Calculated properties

HSE06 on r2SCAN geometries run on C-doped GaAs (F-43m, 6.25% of As sites substituted, 1.4×10²¹ cm⁻³), periodic array of neutral dopants, at the undoped r2SCAN lattice, no spin-orbit coupling (remark: not checked against measurements) finished: number of delocalised holes introduced per dopant = 1, calculated EC − EV of the undoped host = 1.300 eV
r2SCAN run on Be-substituted InAs (F-43m, 3.7% Be occupancy on the In site, 6.6×10²⁰ cm⁻³), periodic array of neutral dopants, at the undoped r2SCAN+rVV10 lattice, no spin-orbit coupling (remark: not checked against measurements) finished: number of delocalised holes introduced per dopant = 1